Simulation summary

## tetragonal NbO4Y, +1.5% [001] uniaxial strain, lateral dimensions fixed
r2SCAN+D3(BJ) results
static dielectric constant: 18.3